Simulation summary

With PBEsol + defect scattering theory, we obtain for the point defect B_i in Mo3Si (trimolybdenum silicide) (space group Pm-3n, No. 223) (remark: not checked against measurements) a residual resistivity per atomic percent in the dilute limit of 14.1 μΩ cm per at.%. Calculations on the point defect Ir_i in Al3Ir (space group P6_3/mmc, No. 194) with RPBE + defect scattering theory (remark: not checked against measurements; the lattice has imaginary phonons in one or more functionals; may not be converged with the cell's size; a host atom left its site as it relaxed; may depend on the cell's size) yield an isotropic average of the dilute-limit defect resistivity per at.% of 74.4 μΩ cm per at.%. Calculations on the point defect Mn_Al in CuAl2 (copper dialuminide) (space group I4/mcm, No. 140) with r2SCAN + defect scattering theory (remark: not checked against measurements; the functionals differ widely) yield an isotropic average of the dilute-limit defect resistivity per at.% of 5.22 μΩ cm per at.%, a dilute-limit defect resistivity per at.% for current along a of 5.51 μΩ cm per at.% and a c-axis residual resistivity per atomic percent in the dilute limit of 4.66 μΩ cm per at.%. Calculations on the point defect P_i in TiSi2 (titanium disilicide) (space group Fddd, No. 70) (with a the shortest axis and c the longest) with r2SCAN + defect scattering theory (remark: not checked against measurements; a host atom left its site as it relaxed) yield an isotropic average of the dilute-limit defect resistivity per at.% of 11.0 μΩ cm per at.%, a dilute-limit defect resistivity per at.% for current along a of 9.33 μΩ cm per at.%, a residual resistivity increase per at.% of defects along [010], dilute limit of 12.3 μΩ cm per at.% and a c-axis residual resistivity per atomic percent in the dilute limit of 11.4 μΩ cm per at.%. With RPBE + defect scattering theory, we obtain for the point defect Fe_W in W (tungsten) (space group Im-3m, No. 229) (remark: spin-orbit coupling would change it) a residual resistivity per atomic percent in the dilute limit of 3.81 μΩ cm per at.%. Calculations on F on Ir's site in Ir (space group Fm-3m) with RPBE + defect scattering theory yield a residual resistivity per atomic percent in the dilute limit of 4.85 μΩ cm per at.%. With RPBE + defect scattering theory, we obtain for the point defect Rh_Co in CoSi (cobalt monosilicide) (space group P2_13, No. 198) (remark: not checked against measurements; only the initial slope, as a whole at.% may add far less; may not be converged with the cell's size) a residual resistivity per atomic percent in the dilute limit of 8.02 μΩ cm per at.%. With LAK + defect scattering theory, we obtain for Al on Cu's site in Cu2Al3 (space group P-3m1) (remark: not checked against measurements) an isotropic average of the dilute-limit defect resistivity per at.% of 3.77 μΩ cm per at.%. With r2SCAN + defect scattering theory, we obtain for Ga on Mo's site in MoSi2 (space group I4/mmm) (remark: not checked against measurements; only the initial slope, as a whole at.% may add far less; may not be converged with the cell's size) an isotropic average of the dilute-limit defect resistivity per at.% of 218 μΩ cm per at.%, a dilute-limit defect resistivity per at.% for current along a of 296 μΩ cm per at.% and a c-axis residual resistivity per atomic percent in the dilute limit of 63.1 μΩ cm per at.%. Calculations on Ru on Al's site in Al3Sc (space group Pm-3m) with LAK + defect scattering theory (remark: not checked against measurements) yield a residual resistivity per atomic percent in the dilute limit of 29.3 μΩ cm per at.%. With PBEsol + defect scattering theory, we obtain for the point defect Cu_Al in RuAl (ruthenium aluminide) (space group Pm-3m, No. 221) (remark: not checked against measurements) a residual resistivity per atomic percent in the dilute limit of 5.84 μΩ cm per at.%. With PBEsol + defect scattering theory, we obtain for a vanadium antisite on the Si site in VSi2 (vanadium disilicide) (space group P6_222, No. 180) (remark: not checked against measurements; only the initial slope, as a whole at.% may add far less) an isotropic average of the dilute-limit defect resistivity per at.% of 56.3 μΩ cm per at.%.